Calculated properties

[DD-RSH-CAM] cubic Sc2O3 (space group Ia-3), B on Sc's site, on the 24d site with 6 O neighbours at a mean 2.12 Å: distance between B and its nearest neighbor O in the 0 charge state = 1.40 Å, Δr(B) from the lattice site, q = 0 = 1.02 Å, distance between B and its nearest neighbor O in the -2 charge state = 1.38 Å, Δr(B) from the lattice site, q = -2 = 1.54 Å
[B2GP-PLYP-D3(BJ)//ωB97X-D3(BJ)] dissociative electron ionisation of an isolated AlF(NH₂)₂ molecule into Al(NH₂)₂⁺, atomic fluorine and 2 outgoing electrons (remark: not checked against measurements): thermochemical threshold E_th(0 K) = 13.45 eV
[LDA on r2SCAN geometries] hexagonal zinc oxide (space group No. 186), I_2 stacking fault on (0001), compressed by 3% perpendicular to the plane, with the work term for that constant stress included: fault-induced potential step ΔV (electron potential energy), crossing towards the cation face = -0.210 eV
[optB88-vdW//r2SCAN+rVV10] bare W(110) surface, reaction HfCp(NMe2)3 → C11H22HfN3* + H* (by C-H scission; HfCp(NMe2)3 = (cyclopentadienyl)tris(dimethylamido)hafnium) at a full inhibitor layer of N,N-dimethylaniline (bound by PhNMe2 → C8H10N* + ½ H2; 2.0 per nm²), less one molecule per cell,, surface cell area 1.48 nm² (remark: not checked against measurements): apparent barrier (transition state vs. separated reactants) = -1.31 eV, activation barrier from the adsorbed state = 0.45 eV, E_TS(inhibited) − E_TS(uninhibited), each at its best site = 1.21 eV, reaction energy from the separated reactants to the adsorbed products = -2.46 eV
[harmonic transition-state theory on optB88-vdW//rev-vdW-DF2] reaction O2* → 2 O* on Ru(0001) precovered with 2.9 tmm per nm², 1.02 nm² cell, tmm: trimethylenemethane (remark: the same calculation in rev-vdW-DF2 missed its lab check on clean surfaces' barriers; any barrier to entering the layer is left out; no saddle, as the path falls straight to the products): log₁₀ of the reaction probability per gas-surface collision at 300 °C, without blocking by the layer = 0.0
[r2SCAN with a full core hole] amorphous ternary oxide containing indium and zinc in a mole ratio of 1 to 3, O atom (neighbours Zn at 1.94 Å (which has 4 O), Zn at 2.01 Å (4 O), Zn at 2.03 Å (4 O), In at 2.06 Å (5 O)), defect-free melt-quenched model 3, after rearrangement to a lower-energy configuration, 1 eV broadening, energies calibrated against the measured peak of ZnO (remark: not checked against measurements; a learned potential made the glass): maximum cross-section σ_max of the 1st of 4 O K-edge absorption peaks = 0.76 Mb, O K-edge absorption cross section at the 2nd of 4 peaks = 0.93 Mb, O K-edge XANES intensity at the top of peak 3 of 4 (as a cross section) = 0.49 Mb, O K-edge NEXAFS peak height (absolute cross section, 4th of 4 peaks) = 0.48 Mb
[r2SCAN with spin–orbit coupling + Boltzmann transport with a constant mean free path] MgRh6As4 (space group P-6m2), r2SCAN structure (remark: not checked against measurements): transverse orbital magnetoresistance Δρ/ρ at Bλ = 100 T nm (averaged over three axes) = 3.2 %, transverse orbital magnetoresistance Δρ/ρ at Bλ = 1000 T nm (averaged over three axes) = 80 %, orbital Δρ/ρ (B ∥ I, three-axis average, Bℓ = 100 T nm) = 2.0 %, orbital Δρ/ρ (B ∥ I, three-axis average, Bℓ = 1000 T nm) = 26 %
[HSE06 hybrid DFT] Se adatom on free-standing monolayer h-BN (remark: the conduction band edge is a weakly bound state; such values missed their lab check): donor level (+/0) below E_c = 5.75 eV, acceptor level (0/-) below E_c = 1.94 eV